First-principles data

1. tetragonal Ca4YAu5 (P4/mmm): r2SCAN DOS at EF 0.67 per eV per atom
2. cubic Y2IrAg (Fm-3m): r2SCAN DOS at EF 0.56 per eV per atom